Computed values

When Zn6Mg6Ca [#71] is calculated with DFT-r2SCAN, the bulk modulus B0 is 55 GPa.